Calculated properties

At the HSE03 level, RuIr3 (I4/mmm) shows a density of states within about 0.4 eV of the Fermi level of 0.704 states/eV per atom.

At the LDA level, MgGa3 (I4/mmm) shows a density of states within about 0.4 eV of the Fermi level of 0.338 states/eV per atom.

At the optB88-vdW level, Ru substituting for Co (site 4 of 4) in IrCo (R3m) (25% Ru) (remark: not the ground state) shows a density of states within about 0.4 eV of the Fermi level of 1.176 states/eV per atom, a spin polarisation near the Fermi level of -19.96 %, a net spin moment of the cell of 4.705 μB and a largest spin moment on one atom of 1.578 μB.

According to HISS, a Zr_La center in La3HfBi5 (P63/mcm) (1 in 12) (remark: doubtful) has a density of states within about 0.4 eV of the Fermi level of 0.235 states/eV per atom.